DFT results

Within r²SCAN+rVV10, butanethiol adsorbed on H-terminated Si(110) (one H per top-layer Si atom) (supercell area of 1.25 nm²) is found to have a shortest distance from the molecule's H to the surface's Si of 3.02 Å.
H2 adsorbed on amorphous Si3N4 with 4.3 NH2 and 4.3 NH per nm², carrying the product of N-H* + Ru(EtCp)2 → N-Ru(EtCp)* + EtCpH (supercell area of 1.16 nm²) was studied in r²SCAN+rVV10 (remark: one patch of a glass that a learned potential made; the precursor's own reaction is doubtful; the slab has a lower form), where its shortest distance from the molecule's H to the surface's Si equals 3.13 Å and its net charge of the adsorbed molecule by Bader charge analysis equals 0.00 e.